| Crystal | Method | Remark | Reaction barrier measured from the adsorbed reactant [eV] |
|---|---|---|---|
| reaction Ru(CH3CH)Cp(CO)2* → RuCp(CO)2* + CH3CH* on Ru(0001) | rev-vdW-DF2 | this method missed its lab check; the barrier may be too low, as DFT didn't follow the whole path | 0.04 |